A15 V3Pt [Pm-3n]
functional: MACE-MPA-0 (machine-learned potential)
bulk modulus: 198 GPa

WPd4, (001) film, about 8 Å thick, with Ag for the outermost Pd
functional: HSE06
work function: 4.21 eV

Y2CF2 [P-3m1], (11-20) surface, 10.9 Å film
functional: r²SCAN+D3(BJ)
surface energy: 1.77 J/m²

ZrNb2Mo2, (001) film, about 9 Å thick (on the ordered crystal's own axes), with W for the outermost Mo
functional: HSEsol
density of states within about 0.2 eV of the Fermi level: 0.902 states/eV per atom

monoclinic Mo2SSe2Te [C2/m], sheet, 1L nanosheet
functional: rVV10
theoretical band gap: 1.35 eV

monoclinic Hf4S(0 0 1) slab [P2/c], 5.7 Å thick
functional: r2SCAN
density of states within about 0.2 eV of the Fermi level: 1.159 states/eV per atom

monoclinic Ba2CaSnTe4 [P2/m]
functional: HSE06
volume: 37.9 Å³ per atom

rhombohedral MgPSe3 [R-3], sheet, 3 monolayers
functional: r²SCAN+D3(BJ)
remark: doubtful: two programs disagree under rVV10
mean electron effective mass: 0.41 electron masses

tetragonal ordered Ba0.5Ca0.5Te2(1 0 0) slab [P4/nbm], 10.3 Å thick
functional: PET-MAD-S 1.6 (machine-learned potential)
surface energy: 0.42 J/m²

triclinic W2Mo2Ni [P1]
functional: BEEF-vdW
theoretical band gap: 0.00 eV

ScNbRuRh [F-43m], (110) surface, 13.4 Å film
functional: r2SCAN
work function: 4.26 eV

tetragonal PdAu4Ag3(1 0 0) slab [I4/mmm], 8.1 Å thick
functional: r2SCAN
mean distance to the nearest neighbour: 2.837 Å
distance between the film's outermost nuclei: 6.274 Å
shortest distance between two atoms: 2.805 Å